crystal; symmetry; case; theory; remark; isotropic ²⁹Si hyperfine parameter A_iso [MHz]; ²⁹Si anisotropic HFCC A_aniso (A∥ = A_iso + 2A_aniso) [MHz]
β-silicon nitride; -; carbon–oxygen defect pair (C_{N}–O_{i}), charge 0, spin 1/2, on the N site with 3 Si at a mean 1.74 Å, about Cs symmetry, nucleus: Si with 3 N at 1.72 to 1.73 Å and 1 C at 1.89 Å, 2.54 Å from the atom with the most spin, mean of 2 alike; DD-PBE0 on HSE06 geometries; the isotropic part lacks core polarization; -113; -10.4
4H-SiC; P63mc; interstitial Fe, 4H polytype, charge +1, spin 3/2, about C3v symmetry, nucleus: Si with 4 C at 1.81 to 2.01 Å and 1 Fe at 2.15 Å, 2.15 Å from the atom with the most spin, mean of 3 alike; r2SCAN on HSE06 geometries; the isotropic part lacks core polarization; 6.05; -0.77
Si (silicon); -; interstitial iron atom, charge 0, spin 1, about Td symmetry, nucleus: Si with 4 Si at 2.34 to 2.38 Å and 1 Fe at 2.40 Å, 2.4 Å from the atom with the most spin, mean of 4 alike; r2SCAN on HSE06 geometries; the isotropic part lacks core polarization; -3.41; 2.39
alpha-quartz SiO2; P3221; C on Si's site next to Ga on Si's site, charge 0, spin 1/2, about C1 symmetry, nucleus: Si with 4 O at 1.61 to 1.62 Å, 3.52 Å from the atom with the most spin; DD-PBE0 on HSE06 geometries; the isotropic part lacks core polarization; 1.53; -0.40